First-principles data

RPBE//r²SCAN+rVV10 predicts that the etch step *Re + *F → ReF(g) (the Re is an adatom, and takes F from the terrace) on F-covered Re(0001) (1.0 F atoms per nm² on the terrace) (A = 1.05 nm² per surface cell) (remark: not checked against measurements; a higher saddle may lie on the way) has an activation barrier of 0.20 eV and a reverse barrier (from the adsorbed products) of 1.54 eV. TASK on r²SCAN+rVV10 geometries gives 2H-MoSe2 (P63/mmc) with P on 1.56% of the Se sites (5.0×10²⁰ cm⁻³) (bulk layered crystal, periodic array of neutral dopants, at the undoped r2SCAN+rVV10 lattice, no spin-orbit coupling) (remark: the same calculation in HSE06 missed its lab check) an optical effective mass (undoped host with as many holes in rigid bands) of 0.947 m_e and a unscreened plasma energy (undoped host with as many holes in rigid bands) of 0.857 eV. r²SCAN+rVV10 predicts that the reaction Zr(NMe2)4 → Zr(NMe2)3* + NMe2* (with further changes of bonds; Zr(NMe2)4 = tetrakis(dimethylamido)zirconium) on Cu2O(100) with bridging OH at an areal density of 5.6/nm², standing in for copper's native oxide (slab cell with a surface area of 1.43 nm²) (remark: not checked against measurements; other bonds change too) has a reaction energy (from the separated reactants to the adsorbed products, with the surface annealed) of -2.19 eV. RPBE//rev-vdW-DF2 gives the reaction Zn(hfac)* → Zn* + hfac* on Ru(0001) (hfac: hexafluoroacetylacetonate) (remark: the saddle has no imaginary mode on a rigid slab; an earlier saddle may be higher) an activation barrier from the adsorbed reactant of 0.08 eV. LAK on r²SCAN geometries predicts that a Zn atom (bonded to 4 O; 2.56 Å from the defect) at an O vacancy holding two H (charge 0; as two H on metals; the missing O was bonded to 3 In and 1 Zn; nearest metals In at 1.8 Å, Zn at 2.0 Å, In at 2.2 Å, In at 2.6 Å and Ga at 3.5 Å) in amorphous form of InGaZnO4 (remark: such values missed their lab check; a learned potential made the glass; includes a lasting rearrangement of the glass) has a quadrupole coupling C_Q of ⁶⁷Zn of 41.8 MHz. r²SCAN on r²SCAN+rVV10 geometries gives an N atom (bonded to N) of intact adsorbed N2O on bare monoclinic HfO2(-111) (coverage 0.76 per nm²) (remark: less sure, as electrons probably drifted into a level that the hole pulls down) a Bader charge of N (with the core hole, counting its charge) of -0.22 e and an adsorbate's gain of Bader electrons with the core hole (which overstates the charge transfer) of 0.36. PBE0-D3(BJ)//ωB97X-D3(BJ) gives the gas-phase dissociation Sr(allyl) → Sr + allyl (remark: not checked against measurements) a bond dissociation energy at 0 K of 1.63 eV. r²SCAN+rVV10 predicts that a C atom (bonded to H and 2 C; one of 4 alike) of intact adsorbed benzotriazole on clean (001) face of TiSi2 in the C54 structure (coverage 0.64 × 10¹⁴ cm⁻²) (remark: the thin slab distorts; the surface is metastable, as it has a lower form) has a bond length C-H of 1.08 Å, a shortest bond length C-C of 1.39 Å, a longest bond length C-C of 1.40 Å and a height above the adsorbate-free surface's top heavy atom of 4.0 Å. CCSD(T)//PBE0-D3(BJ) predicts that the gas-phase reaction Al(NHtBu)3 → Al(NH2)(NHtBu)2 + Me2C=CH2 (remark: not checked against measurements) has an activation enthalpy at 298 K (one step) of 280.3 kJ/mol. rev-vdW-DF2 predicts that CH3NH2/RhAl(110) with mixed Al/Rh termination (remark: this method missed its lab check on binding energies) has a harmonic free energy of adsorption at 10 Pa (200 °C) of 0.17 eV, a harmonic free energy of adsorption at 10 Pa (300 °C) of 0.42 eV and a harmonic free energy of adsorption at 10 Pa (400 °C) of 0.66 eV. harmonic transition-state theory on RPBE//rev-vdW-DF2 predicts that loss of one H atom from adsorbed SiH3F to the surface, forming SiH2F* and H*, on Si-terminated CoSi2(111) has a log10 of the forward rate constant in s⁻¹ (200 °C) of 5.9, a log10 of the forward rate constant in s⁻¹ (300 °C) of 6.9, a log10 of the forward rate constant in s⁻¹ (400 °C) of 7.5, a log10 of the backward rate constant in s⁻¹ (300 °C, per site at unit coverages) of 1.0 and a log10 of the reaction probability per collision from the gas (300 °C) of -8.9. HSE06 on r²SCAN+rVV10 geometries gives antipolar Pbca-ZrO2 with 6.25% O-site vacancies that are not charge-compensated (unstrained Zr32O60 supercell) (remark: not checked against measurements) an energy relative to the polar Pca21 phase of -13.3 meV per formula unit. HSE06 on r²SCAN geometries predicts that InGaZnO4:F (R3m, 6.25% substitution on the O site, [F] = 3.1×10²¹ cm⁻³) (crystal with Ga and Zn in separate layers, periodic array of neutral dopants, site beside 1 Ga and 3 Zn, at the undoped r2SCAN lattice, site symmetry 3m, no spin-orbit coupling) (remark: not checked against measurements; another form is close in energy, and other methods may prefer it) has a dopant scattering potential for electrons (rms matrix element times cell volume, between states 1.12 Å⁻¹ apart and 2.69 eV from the band edge) of 29 eV Å³. ωB97X-D3(BJ) gives gaseous IrO(acac) (acac: acetylacetonate) a dipole moment of 6.42 D. PBEsol predicts that monoclinic (P21/c) Hf0.5Zr0.5O2 with Ga on 6.25% of the cation sites and compensating vacancies on 1.56% of the O sites (stress-free, one quasi-random Hf15Zr15Ga2O63 cell) (remark: not checked against measurements) has a shortest edge of the pseudocubic cell of 5.114 Å, a middle edge of the pseudocubic cell of 5.162 Å and a longest edge of the pseudocubic cell of 5.290 Å. B2GP-PLYP-D3(BJ)//ωB97X-D3(BJ) gives gaseous PtBr4⁺ (quartet, cation of: platinum tetrabromide) (remark: a ground state's spin is unsure) an electronic energy of the doublet relative to the quartet of 0.11 eV.